Calculated properties

## gaseous GeCl3(NHtBu), name: (tert-butylamino)trichlorogermane
ωB97X-D3(BJ) results
max. bond angle Cl-Ge-N: 116 deg

## gaseous GeCl3(NH2)⁻, doublet, anion of: aminotrichlorogermane
ωB97X-D3(BJ) results
max. bond angle Cl-Ge-N: 106 deg

## gaseous GeCl3(NHtBu)⁻, doublet, anion of: (tert-butylamino)trichlorogermane
ωB97X-D3(BJ) results
max. bond angle Cl-Ge-N: 105 deg